Calculated properties

formula  symmetry  theory  shear elastic modulus [GPa]  Young's modulus of elasticity [GPa]
Pm8Al3N6  #164  r2SCAN meta-GGA  74  181
LiMgSn2Ta3WO16  #1  r2SCAN meta-GGA  80  203
CdZnBe2Te4  #82  r2SCAN+rVV10  28  71
NbMo2O8F  #11  r2SCAN+rVV10  48  113
beta-Ag2Te  P21/c  r2SCAN meta-GGA  15  43
NaCd2ScHf2S8  #17  r2SCAN+rVV10  23  61
Ba3PtZrS6  #15  r2SCAN meta-GGA  24  62
Ga36AsN35  #156  r2SCAN meta-GGA  110  277
Sc17Ti4Ta4C21  #2  r2SCAN meta-GGA  120  287
SrCa2GeI2  #12  r2SCAN+rVV10  13  34
Hf2Zr3Ge5  #63  r2SCAN meta-GGA  69  177
ZnBeTe2  Pna21  r2SCAN meta-GGA  32  81
CrO(PO4)  P4/n  r2SCAN meta-GGA  31  74
HfSeS  #164  r2SCAN meta-GGA  19  46
Ir6Zn  #139  r2SCAN meta-GGA  168  427
Ru2IrPt2Au2  #139  r2SCAN meta-GGA  77  209
Mg3Cu2  C2/m  DFT-LDA  31  81
Tl2Ta2O7  Imma  r2SCAN meta-GGA  87  223
Li7Zr4N7  #156  r2SCAN meta-GGA  89  218
ScSiS3  R-3  r2SCAN+rVV10  23  56
CaGd2O3  I4/mmm  r2SCAN meta-GGA  87  216
Ag3AsS4  #31  r2SCAN meta-GGA  12  34
full-Heusler Ru2TiAl  -  r2SCAN meta-GGA  98  257
BiCuS  #62  r2SCAN meta-GGA  13  37